Simulation summary

Formula, Space group, Functional, "Electrons per atom (filled shells, Ga 4p)", "Band centre from the Fermi level (filled shells, Ga 4p) [eV]", "Electrons per atom (filled shells, Al 3p)", "Band centre from the Fermi level (filled shells, Al 3p) [eV]"
Y4Ag2GaAl, R-3m, r2SCAN meta-GGA, 2.7, -1.71, 2.7, -1.77